According to r²SCAN+rVV10, Cd_In-substituted γ-InSe (R3m) at an Cd fraction of 6.25% on the In site, 1.1×10²¹ cm⁻³ (bulk layered crystal, periodic array of neutral dopants, site beside 3 Se and 1 In (in its layer's lower half, along z), at the undoped r2SCAN+rVV10 lattice, site symmetry 3m) (remark: not checked against measurements; another form is close in energy, and other methods may prefer it) has a mean linear lattice strain if the cell were freed of -0.247 %, a lattice strain along c if the cell were freed of -1.885 %, a lattice strain perpendicular to c if the cell were freed of 0.572 %, a linear lattice strain per dopant density of -2.33 Å³ and a calculated change in the band gap from the dopants' lattice strain alone of -0.190 eV.

At the r2SCAN level, rutile GeO2 (P42/mnm) doped with Ti on 4.17% of the Ge sites (1.5×10²¹ cm⁻³) (periodic array of neutral dopants, at the undoped r2SCAN lattice) (remark: not checked against measurements) shows a mean linear lattice strain if the cell were freed of 0.182 %, a lattice strain along c if the cell were freed of 0.166 %, a lattice strain perpendicular to c if the cell were freed of 0.190 %, a linear lattice strain per dopant density of 1.22 Å³ and a calculated change in the band gap from the dopants' lattice strain alone of -0.073 eV.